DFT results

[hybrid DFT (HSE06)] ScSnTe (P4/nmm), (001) surface, 8.8 Å film: E_vac − EF = 5.47 eV
[hybrid DFT (HSE06)] Ti2VSi2Ge (Cmmm, #65), (010) slab, 8.6 Å film: E_vac − EF = 3.77 eV
[HSEsol] Pt2Pd3Cu (P4/mmm, #123), (110) slab, 7.8 Å film: E_vac − EF = 5.41 eV
[DFT (PBEsol)] Sc4PtAu2Zn (R-3m, #166), (11-20) slab, 4.7 Å film: E_vac − EF = 3.68 eV
[DFT (r2SCAN)] Sc5Pd4Zn (P4/mmm, #123), (110) slab, 6.9 Å film: E_vac − EF = 3.69 eV
[BEEF-vdW] TaNb4Si3 (I4/mcm, #140), (101) slab, 9.0 Å film: E_vac − EF = 4.20 eV
[hybrid DFT (HSE06)] Zr3Te (P4/mmm, #123), (110) slab, 7.8 Å film: E_vac − EF = 3.73 eV
[DFT-LDA] Ba3Ag2Sn2 (C2/m, #12), (010) slab, 9.9 Å film: E_vac − EF = 2.25 eV
[hybrid DFT (HSE06)] Mg3La3PdIn2 (P-62m, #189), (10-10) slab, 13.2 Å film: E_vac − EF = 2.97 eV
[BEEF-vdW] Ti2NbAl5 (I4/mmm, #139), (100) slab, 9.8 Å film: E_vac − EF = 4.37 eV
[DFT (PBEsol)] Cu4Si (I4/m, #87), (110) slab, 4.0 Å film: E_vac − EF = 4.41 eV
[DFT (PBEsol)] Pd4Ag3, (101) surface slab, about 8 Å thick ({771} on the underlying cubic axes), with Mg for the outermost Ag: E_vac − EF = 4.34 eV
[mTASK] NiAl6 (R-3, #148), (10-11) slab, 13.8 Å film: E_vac − EF = 3.89 eV
[r2SCAN+SOC] PtPd3Bi8 (R-3), (0001) surface, 3.9 Å film (remark: doubtful): E_vac − EF = 3.81 eV
[DFT (r2SCAN)] ScAuSn, (10-10) film, about 8 Å thick (on the ordered crystal's own axes), with Ag for the outermost Au: E_vac − EF = 4.41 eV
[r2SCAN+SOC] VTeSe4 (C2/m, #12), two-dimensional (2D) nanosheet, 1 layer: E_vac − EF = 5.65 eV
[HISS] BaPt4B4 (I4/m, #87), (001) slab, 7.0 Å film (remark: doubtful: the cells may differ in a second way, such as a distortion that only some of them made, so their differences needn't come from the stated change): E_vac − EF = 3.71 eV
[r2SCAN+rVV10] V4Cr5 (I4/mmm, #139), (110) slab, 12.2 Å film: E_vac − EF = 4.98 eV
[DFT (PBEsol)] VRu3Ge2 (P4/mmm, #123), (101) slab, 11.3 Å film: E_vac − EF = 4.57 eV
[AM05] Mn3N2 (R-3c), (0001) surface, 9.1 Å film (remark: doubtful: the result may owe much to the strain of another method's geometry): E_vac − EF = 4.83 eV
[DFT (r2SCAN)] CrNi5 (P4/mmm, #123), (110) slab, 8.6 Å film: E_vac − EF = 4.65 eV
[r2SCAN+D3(BJ)] AgAuCuSn (P3m1, #156), (11-20) slab, 8.4 Å film: E_vac − EF = 4.52 eV
[DFT (PBEsol)] TiRh2 (Pnma, #62), (010) slab, 8.2 Å film: E_vac − EF = 4.55 eV
[hybrid DFT (HSE06)] TaNbC2 (P4/nmm, #129), (100) slab, 4.7 Å film: E_vac − EF = 4.05 eV